First-principles data

| Crystal | Space group | Case | Method | Remark | Result |
|---|---|---|---|---|---|
| C on Si's site with added H near the interface of nitrided SiO2 on 4H-SiC(11-20) | - | depth 0.9 Å in 4H-SiC, interface 1 | DFT-r2SCAN | one site in one model; not checked against measurements | H binding energy at fixed charge state q = -1 (free-atom reference, positive = bound) 3.70 eV; E$_{b}$ vs. free H atom (E$_{F}$ = E$_{c}$ of 4H-SiC, > 0 if bound) 3.46 eV |
| gas-phase dissociative electron attachment e⁻ + Mo(acac) → Mo + acac⁻ | - | acac: acetylacetonato | CCSD(T)//ωB97X-D3(BJ) | not checked against measurements; a ground state's spin is unsure | reaction threshold energy from thermochemistry at 0 K 0.39 eV |
| Si$_{0.5}$Ge$_{0.5}$(100)-p(2×2) buckled dimers + 13.1 H/nm² (adsorbed on the bare surface) | - | removal of one surface atom as GeH2(g), surface area of 1.23 nm² per cell | r2SCAN+rVV10 | not checked against measurements; a rebuilt layer, which a real surface needn't reach; an upper bound; one random arrangement of the alloy | removal energy at the easiest site found, with any ligands taken from the surface 3.17 eV |
| splitting of CHNH$_{2}$* into NH$_{2}$* and CH* on the Ni$_{2}$Al$_{3}$(10-11) surface with aluminum as the outermost layer | - | - | harmonic transition-state theory on optB88-vdW//rev-vdW-DF2 | the same calculation in rev-vdW-DF2 missed its lab check on barriers | log₁₀ of the forward rate constant k$_{f}$ (s⁻¹) at 200 °C 5.3; log₁₀ of the forward rate constant k$_{f}$ (s⁻¹) at 300 °C 6.8; log₁₀ of the forward rate constant k$_{f}$ (s⁻¹) at 400 °C 7.8; log₁₀(k_−1/s⁻¹), reverse step, per site with θ = 1 for each reacting adsorbate, T = 300 °C -12.4 |
| interstitial hydrogen in amorphous indium tin zinc oxide (In:Sn:Zn = 3:1:2) | - | Fermi energy at E$_{C}$, chemical potential set by ½H$_{2}$ | DFT-HSE06 | a learned potential made the glass; not checked against measurements; some of its traps are shallow in r2SCAN, and may ionise in a larger cell | formation energy standard deviation among defect sites, charge -1 0.24 eV |
| bare tetragonal SrTiO3(001), TiO2-ended | - | ordered monolayer of the alcohol C8H18O (R-OH → RO* + H*, R = octyl, H* on a surface anion), 4.95 molecules/nm², 3 per cell | r2SCAN+rVV10 on rev-vdW-DF2 geometries | this kind of calculation missed its lab check; such changes were mostly too negative | coating-induced work function change Δφ from the vacuum level shift under flat-band conditions -0.71 eV |
| F_O defect in a-In-Zn-O (In/Zn = 2/1) | - | In–O bond distances of 2.05, 2.11 and 2.13 Å at this oxygen site before the defect is introduced | DFT-HSE06 | a learned potential made the glass; not checked against measurements; one site in one model; includes a lasting rearrangement of the glass | Fermi level, counted upwards from the conduction band minimum, at which the ion takes two electrons and parts into a neutral O vacancy and a distant ion (charge +1) 0.79 eV |
| third transition state in the aqueous cleavage of the Ti-O bond of Ti(OH)3-OSi(OH)3 (a cluster model of a silicate of Ti) by H2O2 (keeping its O-O bond) | - | 3 further explicit waters, etchant at 1 mol/L, a path on which the metal first binds the new group; at this point: H transfer | ωB97M-V/SMD//B3LYP-D4 | - | bond order (Wiberg) of the Ti–O linkage to the departing fragment 0.72; net atomic charge of the titanium centre from intrinsic atomic orbitals 1.47 e; net atomic charge of the leaving O from IAO population analysis -0.95 e |
| single F adatom on clean ZrN(100) | - | - | RPBE | the same calculation in r2SCAN+rVV10 missed its lab check on barriers; the program warned about an electronic state | adatom migration barrier for hopping in the most favourable direction 0.671 eV |
| clean β-Ga$_{2}$O$_{3}$(010) | - | reaction Ga* + 3 HCl(g) + NMe3(g) → Ga vacancy holding 3 H + GaCl3(NMe3)(g) at a top Ga atom (originally bonded to 3 O), surface area of 1.37 nm² per cell | ωB97M-V//r2SCAN+rVV10 | not checked against measurements; the surface is metastable, as it has a lower form | overall reaction energy per atom removed -5.64 eV |
| nearest-neighbor O_Te–O_Te pair on opposite sides of a free-standing 2H-MoTe$_{2}$ monolayer | - | - | r2SCAN+rVV10 | such values missed their lab check | transition level ε(1−/0) measured from the VBM 1.25 eV; transition level ε(1−/0) measured down from the CBM -0.07 eV; Fermi-level position of the 0/-1 charge-state transition, with the vacuum level as zero -3.83 eV |
| W on Hf's site near the interface of monoclinic HfO2(001) on amorphous SiO2 | - | d = 1.1 Å from interface 2 into the monoclinic HfO$_{2}$ layer, site with 7 O nearest neighbours | DFT-HSE06 | one site in one model; this method missed its lab check | unrelaxed (vertical) level for charge +1→0, measured up from the VBM of monoclinic HfO$_{2}$ 4.77 eV; energy gained by relaxing the defect in charge state 0 from the geometry of charge state +1 1.02 eV; unrelaxed (vertical) level for charge 0→+1, measured up from the VBM of monoclinic HfO$_{2}$ 2.75 eV; energy gained by relaxing the defect in charge state +1 from the geometry of charge state 0 1.00 eV; mass-weighted displacement ΔQ between charge states +1 and 0 2.2 amu^½ Å |
| Ta (elemental tantalum) | Im-3m, No. 229 | hydrogen interstitial at an edge dislocation with Burgers vector b = 1/2⟨111⟩, 1/2⟨111⟩(110) slip system, dislocation line along ⟨112⟩, one defect every 8.0 Å along the dislocation | RPBE on PBEsol geometries | the same calculation in r2SCAN missed its lab check | defect–dislocation binding energy, positive for attraction 0.17 eV |
| the reaction Cu(dmap)2* → Cu(CH3N(CH2)CH2CH(CH3)O)(dmap)* + H* on Al/Cu-terminated θ-CuAl2(101) | - | dmap: 1-dimethylamino-2-propoxide | optB88-vdW//rev-vdW-DF2 | this method puts whole depositions too far uphill; a bond is so stretched that an adsorbate may be little more than its pieces; the surface itself rearranges | ΔE$_{r}$ (each adsorbed species calculated separately) 0.25 eV |
| cluster of 4 Co atoms on the bare monoclinic ZrO$_{2}$(-111) surface | - | most stable cluster geometry obtained, surface reaction not included | r2SCAN+rVV10 | this method missed its lab check | cluster binding energy per atom with respect to atoms in vacuum (> 0 if bound) 3.07 eV; splitting energy into 2-atom + 2-atom adsorbed clusters 1.35 eV |
| (0001)-oriented SiC (4H polytype) with one OH bonded to each uppermost silicon atom | - | band of the Si-O stretch of OH bonded to Si (the higher in wavenumber of 2 such; one mode per cell) at the reacting site after the step O-H* + Hf(NMe2)4 → O-Hf(NMe2)3* + HNMe2, in-plane cell area of 1.0 nm² | rev-vdW-DF2 | an idealized termination; the product may have lower forms | average bond length for the stretching mode 1.645 Å |
| HfN (hafnium(III) nitride) | Fm-3m, No. 225 | suspended (100)-oriented film, 2.25 nm in thickness,, 10 atomic layers thick, [011] transport direction, T = 300 K | PBEsol + non-self-consistent spin-orbit coupling on rescaled r2SCAN geometries | not checked against measurements | Sharvin conductance per width G$_{Sh}$/W at a Fermi-level offset of -0.2 eV 28.3 G₀/nm; Sharvin conductance per width G$_{Sh}$/W at a Fermi-level offset of -0.1 eV 28.8 G₀/nm; Sharvin conductance per width G$_{Sh}$/W at a Fermi-level offset of +0.1 eV 30.5 G₀/nm; Sharvin conductance per width G$_{Sh}$/W at a Fermi-level offset of +0.2 eV 30.3 G₀/nm |
| O vacancy with added 2 F near the interface of SiO2 on Si0.5Ge0.5(001) strained to Si | - | 0.3 angstroms inside the Si$_{0.5}$Ge$_{0.5}$ from interface 1 | HISS | one site in one model; one charge is only metastable; the same calculation in HSE06 missed its lab check | +2/+1 CTL relative to the Si$_{0.5}$Ge$_{0.5}$ VBM -0.14 eV; +2/0 CTL relative to the Si$_{0.5}$Ge$_{0.5}$ VBM -0.81 eV; +1/0 CTL relative to the Si$_{0.5}$Ge$_{0.5}$ VBM -1.49 eV |
| Mg_6 cluster on β-Si$_{3}$N$_{4}$(10-10) with 4.5 NH$_{2}$ and 4.5 NH groups per nm² | - | most stable cluster geometry obtained, surface reaction not included | rev-vdW-DF2 | the same calculation in r2SCAN+rVV10 missed its lab check | island binding energy per atom with respect to well-separated adatoms (> 0 if bound) 0.37 eV; E_(N−1) + E$_{1}$ − E$_{N}$ (adsorbed clusters and isolated adatom) 0.40 eV; ΔE per atom relative to bulk metal 0.73 eV; cluster binding energy per atom with respect to atoms in vacuum (> 0 if bound) 0.64 eV; splitting energy into 4-atom + 2-atom adsorbed clusters 0.59 eV; splitting energy into 3-atom + 3-atom adsorbed clusters 0.67 eV |
| Nb$_{2}$N (niobium subnitride) | P-31m, No. 162 | sodium diffusing by the vacancy mechanism, substitutional on the Nb site, paired with V_Nb | DFT-r2SCAN | not checked against measurements | impurity–vacancy binding energy (positive if attractive) 0.39 eV |
| amorphous SiO2 with 4.1 F per nm² | - | ligand transfer F* + SiHCl(CH3)2 → H* + SiFCl(CH3)2, which hands H to a top Si atom (originally bonded to 3 O and 1 F), 1.45 nm² cell | r2SCAN+rVV10 | one patch of a glass that a learned potential made; the surface is metastable, as it has a lower form | QTAIM charge of the reacting F atom in the transition state -0.90 e; QTAIM charge of the reacting H atom in the transition state -0.74 e |
| bilayer of GaSe-type GaInS2 (S-In-Ga-S from the bottom) on PtSe2 in AbC CbbC stacking | - | stacking order: bottom → top, anions: uppercase, in-plane lattices: strained to match | optB86b-vdW | not checked against measurements; sensitive to the choice of valence shells | energy relative to AbC AccA stacking 85.36 meV per unit cell; van der Waals gap (distance between facing atomic planes) 3.668 Å |
| Ti_Al substitutional defect at the Σ7 (321)[-111] symmetric tilt GB in NiAl (CsCl type) | - | area per solute atom of 0.92 nm² | DFT-PBEsol | not checked against measurements | solute-induced change in the work of separation per solute atom in the Rice-Wang model, solute staying where cleavage leaves it (negative = embrittling) 0.27 eV |
| wurtzite gallium mononitride | - | defect pair of a sulfur-for-nitrogen substitution and a manganese-for-gallium substitution, q = 0, S = 5/2, approximate Cs symmetry | PBEsol on HSE06 geometries | - | combined contribution of all gallium atoms to the net spin magnetisation 0.19 electrons; combined contribution of all manganese atoms to the net spin magnetisation 4.26 electrons; combined contribution of all nitrogen atoms to the net spin magnetisation 0.45 electrons; combined contribution of all sulfur atoms to the net spin magnetisation 0.10 electrons |
| reaction Al(hfac)Cl2* → Al(hfac)Cl* + Cl* on Al/Cu-terminated η2-CuAl(001) (axes b < c < a) | - | hfac: hexafluoroacetylacetonate | harmonic transition-state theory on r2SCAN+rVV10//rev-vdW-DF2 | the same calculation in rev-vdW-DF2 missed its lab check on barriers | log₁₀ of the forward rate constant k$_{f}$ (s⁻¹) at 200 °C 11.3; log₁₀ of the forward rate constant k$_{f}$ (s⁻¹) at 300 °C 11.5; log₁₀ of the forward rate constant k$_{f}$ (s⁻¹) at 400 °C 11.7; log₁₀(k_−1/s⁻¹), reverse step, per site with θ = 1 for each reacting adsorbate, T = 300 °C 8.6; log10 of the reactive uptake coefficient per gas-surface collision at T = 300 °C 0.0 |
| Si$_{2}$N$_{2}$O (disilicon dinitride oxide) | Cmc2$_{1}$, No. 36 | scandium-for-silicon substitution, charge 0, spin 1/2, about C1 symmetry, nucleus: Si with 1 O at 1.62 Å and 3 N at 1.71 to 1.75 Å, 1.75 Å from the atom with the most spin | r2SCAN on HSE06 geometries | - | Voronoi spin population of the atom -0.003 electrons |
| CoSi$_{2}$ (cobalt disilicide) | Fm-3m, No. 225 | added Cl atom, on a Co site, having kicked out the Co atom | DFT-r2SCAN | not checked against measurements; probably only metastable against splitting into two defects | relative formation energy of Cl (most stable site = 0) under extreme Co-rich conditions, at which a native defect forms at no energy cost 0.60 eV; relative formation energy of Cl (most stable site = 0) under extreme Si-rich conditions, at which a native defect forms at no energy cost 1.33 eV; ΔE$_{f}$ relative to the most stable Cl site (midpoint chemical potentials) 0.86 eV |
| bixbyite diindium trioxide | - | nitrogen at an interstitial site, overall spin moment 0 μB when the defect charge is +3, 1 μB when it is +2 | HSE06 + one-dimensional multiphonon theory | from an extrapolated curve; such values missed their lab check badly, and real capture can be far faster | electron capture cross section by direct multiphonon emission at 300 K for the defect in charge state +3 2.1e-14 cm²; electron capture cross section by direct multiphonon emission at 150 K for the defect in charge state +3 4.7e-14 cm²; electron capture cross section by direct multiphonon emission at 450 K for the defect in charge state +3 1.2e-14 cm²; electron trapping coefficient at 300 K via direct multiphonon emission, trap charge state +3 prior to capture 5.2e-07 cm³/s; E$_{a}$ of the electron capture cross section around 300 K, defect initially in charge state +3 -0.03 eV |
| diamond cubic elemental silicon | - | defect pair of a substitutional sulfur dopant and a substitutional gold dopant, q = 0, S = 1/2, approximate Cs symmetry | PBEsol on HSE06 geometries | - | combined contribution of all gold atoms to the net spin magnetisation 0.16 electrons; combined contribution of all sulfur atoms to the net spin magnetisation 0.01 electrons; combined contribution of all silicon atoms to the net spin magnetisation 0.82 electrons |
| amorphous phase of In-Ga-Zn-O with 1:4:1 cation stoichiometry | - | Ga atom (bonded to 4 O; to 5 O without the defect; 3.47 Å from the defect) at interstitial H (charge -1; as a hydroxyl; nearest metals Ga at 2.4 Å, Ga at 2.6 Å, Zn at 2.7 Å, Ga at 2.8 Å and In at 3.0 Å) | LAK on r2SCAN geometries | such values missed their lab check; a learned potential made the glass; it may ionize in a larger cell; metals trap two of the electrons, and in HSE06 such forms are almost never as stable as charge +1 | nuclear quadrupole coupling constant C_Q of ⁷¹Ga 22.5 MHz |
| non-crystalline Al$_{3}$O$_{3}$N | - | one Kr atom, most stable site in a single supercell, center 2.1 Å from the nearest unperturbed host atom, shortest guest–host distance d(Kr–Al) = 2.51 Å | r2SCAN+rVV10 | not checked against measurements; a learned potential made the glass; bonds of the glass change | incorporation energy relative to the isolated gas species (negative if bound) 3.29 eV; vibrational zero-point contribution to the solution energy E$_{sol}$ 0.03 eV |
| a shorted capacitor of monoclinic (P21/c) HfO2 (001) between Pt(110) electrodes | - | 8 cation planes thick, clamped to the polar phase's lattice, twofold axis a along the polar phase's long axis, fcc Pt strained to fit the film, abrupt single-domain model, planes counted from an interface, mean of both sides | r2SCAN+rVV10 | not checked against measurements; the electrode is strained by up to 6.2%; an electrode reconstructed | plane-resolved DOS at E = E$_{F}$ in cation plane no. 1 0.041 per eV per cation; plane-resolved DOS at E = E$_{F}$ in cation plane no. 2 0.0020 per eV per cation; plane-resolved DOS at E = E$_{F}$ in cation plane no. 3 0.00014 per eV per cation; plane-resolved DOS at E = E$_{F}$ in cation plane no. 4 9.7e-06 per eV per cation |